DFT results

According to DFT-LDA, a two-dimensional crystal of S3SeW2 (remark: doubtful) has a conduction band minimum below the vacuum level of 3.71 eV.
At the r2SCAN meta-GGA level, As2OSr4 (I4/mmm) shows an enthalpy of formation of -1.87 eV per atom.
According to DFT (PBE), K2AgAlCl6 (Fm-3m) (+1.6% biaxial strain in the (001) plane, other dimensions held) (remark: doubtful) has a hole effective mass mh* harmonically averaged over directions of 1.059 m₀.
According to DFT (PBE), lithium indate (LiInO2) (I4_1/amd) (+2.4% biaxial strain in the (001) plane) has a lowest zone-center optical phonon frequency (negative if imaginary) of 130.6 cm-1, a mean clamped-ion dielectric constant of 4.544, an isotropically averaged refractive index n(λ → ∞) of 2.132 and a signed birefringence (nε − nω) of -0.028.
According to PBE+D3(BJ), SbScSeTe2 (P2_1/m) has a hole effective mass mh* harmonically averaged over directions of 0.361 m₀.
At the MACE-MPA-0 (machine-learned potential) level, LiO3Ti (P4mm) shows a V/N of 11.9 Å3/atom.
According to DFT (PBEsol), GeSi (Cm) (+3% uniaxial strain along [100]) has an elastic strain energy of 9.944 meV atom⁻¹ and a uniaxial stress (tension positive) of 4.572 GPa.
At the r²SCAN+rVV10 level, NbWSe3Te (P3m1) (+1.5% biaxial strain in the (0001) plane) shows an electronic DOS in a window of about ±0.2 eV centered on the Fermi energy of 0.512 states/eV per atom, an elastic strain energy of 5.967 meV atom⁻¹ and an average in-plane normal stress (+ tensile, − compressive) of 2.810 GPa.
At the SCAN level, indium(II) sulfide (InS) (Fm-3m) shows an electronic DOS in a window of about ±0.2 eV centered on the Fermi energy of 0.462 states/eV per atom and an average vF of 8.095 10⁵ m/s.
At the DFT (PBEsol) level, CoIrNiTa (Pmmm) shows an enthalpy of formation of -0.44 eV per atom.
At the DFT (PBEsol) level, lead zirconate titanate 50/50 (Pb2ZrTiO6) (I4/m) (+2% biaxial strain in the (110) plane) shows a hole effective mass mh* harmonically averaged over directions of 0.468 m₀, an elastic strain energy of 10.16 meV atom⁻¹ and an average in-plane normal stress (+ tensile, − compressive) of 6.303 GPa.
At the PBE+D3(BJ) level, Cl6PbSn (R3) shows a static dielectric constant ε0 of 9.0.